First-principles data

crystal & space group & theory & highest magnetic moment on any atom [μB] & net magnetization [T] & magnetic energy difference ΔE = E$_{other}$ − E$_{FM}$ (lowest-energy other order) [meV per magnetic atom] & observed \\
\hline
rhombohedral iron aluminum oxide FeAlO$_{3}$ & R3c & r2SCAN & 3.77 & 0.00 & -213 & FeAlO3 (orthorhombic, Pna21): saturation moment per atom 0.08 μB (powder, approximate, spontaneous magnetization per Fe) \\